Simulation summary

Q: What does DFT (PBE) give for a neutral Se(i) center in RuSeTe (Pmn21) (cell size N_atoms = 24)?
A: The largest atomic shift in the host crystal is 1.231 Å.

Task: estimate the DFT (PBE) result for a neutral B(i) center in B2 AuZn (cell size N_atoms = 32).
Answer: largest atomic shift in the host crystal 0.464 Å

Q: What does DFT (PBEsol) give for a neutral N interstitial in B20 NiSi (P213) (32-atom cell)?
A: The largest atomic shift in the host crystal is 0.579 Å.

Q: What does DFT (PBEsol) give for a neutral O interstitial in C15 CaAl2 (Fd-3m) (24-atom cell)?
A: The largest atomic shift in the host crystal is 0.168 Å.

Q: What does DFT (PBEsol) give for a neutral Si vacancy (site 4 of 6) in Si2CGe (P3m1) (36-atom cell)?
A: The largest atomic shift in the host crystal is 0.471 Å.

Q: What does rVV10 give for a neutral Ba(i) center in BaBr6Th (Pmma) (cell size N_atoms = 32)?
A: The largest atomic shift in the host crystal is 0.568 Å.

Q: What does r2SCAN meta-GGA give for a neutral Br(i) center in BrHSr (P4/nmm) (cell size N_atoms = 24) (remark: doubtful: a label or description may not fit the structure that was computed)?
A: The largest atomic shift in the host crystal is 3.016 Å.

Task: estimate the DFT (PBE) result for a neutral H(i) center in MgO3Zn2 (P3m1) (cell size N_atoms = 36).
Answer: largest atomic shift in the host crystal 0.803 Å

Task: estimate the DFT (PBEsol) result for a neutral Si(i) center in Ge3Si5 (Pm) (cell size N_atoms = 32).
Answer: largest atomic shift in the host crystal 0.198 Å

Task: estimate the r2SCAN+rVV10 result for a neutral Li(i) center in periclase (MgO) (cell size N_atoms = 54).
Answer: largest atomic shift in the host crystal 0.226 Å

Task: estimate the PBE+D3(BJ) result for a neutral Se(i) center in SSe3Sn2 (Pm) (cell size N_atoms = 24).
Answer: largest atomic shift in the host crystal 0.606 Å

Task: estimate the DFT (PBEsol) result for a neutral Li(i) center in InN6Sc5 (P-3m1) (cell size N_atoms = 36).
Answer: largest atomic shift in the host crystal 0.255 Å

Task: estimate the r2SCAN meta-GGA result for a neutral Li(i) center in PbFCl-type OSZr (cell size N_atoms = 24).
Answer: largest atomic shift in the host crystal 0.096 Å

Task: estimate the DFT (PBE) result for a neutral Na(i) center in As2CoMnNa2 (P-4m2) (cell size N_atoms = 24) (remark: doubtful).
Answer: largest atomic shift in the host crystal 0.363 Å

Task: estimate the DFT (PBEsol) result for a neutral S(i) center in Ag2Ba2CS (P-6m2) (cell size N_atoms = 24).
Answer: largest atomic shift in the host crystal 0.279 Å

Q: What does DFT (PBEsol) give for a neutral P(Mo) center in MoO5P (P4/n) (cell size N_atoms = 28)?
A: The largest atomic shift in the host crystal is 0.300 Å.

Task: estimate the DFT (PBEsol) result for a neutral Al(i) center in MgCu2-type Al2Sr (cell size N_atoms = 24).
Answer: largest atomic shift in the host crystal 0.638 Å

Q: What does DFT (PBEsol) give for a neutral Li(i) center in LiNaNb2O6 (R3) (cell size N_atoms = 40)?
A: The largest atomic shift in the host crystal is 0.421 Å.

Task: estimate the PBE+D3(BJ) result for a neutral Sn(i) center in S4SnTa (P2/m) (cell size N_atoms = 24).
Answer: largest atomic shift in the host crystal 0.552 Å

Q: What does DFT (PBE) give for a neutral V(O) center (next to 2 Zr) in HfO4Zr (P-4m2) (cell size N_atoms = 24)?
A: The largest atomic shift in the host crystal is 0.090 Å.

Q: What does DFT (PBEsol) give for a neutral V(O) center (2-fold site) in HfO8Si2Sn (I-4m2) (cell size N_atoms = 36)?
A: The largest atomic shift in the host crystal is 0.274 Å.

Q: What does DFT (PBEsol) give for a neutral Co(i) center in CoNi3Si8 (Pmmm) (cell size N_atoms = 24)?
A: The largest atomic shift in the host crystal is 2.579 Å.

Q: What does DFT (PBEsol) give for a neutral H(i) center in GeN8Si5 (R-3m) (cell size N_atoms = 28)?
A: The largest atomic shift in the host crystal is 0.128 Å.

Q: What does r2SCAN meta-GGA give for a neutral P(In) center (next to 1 N) in In2NP (R3m) (cell size N_atoms = 28)?
A: The largest atomic shift in the host crystal is 0.409 Å.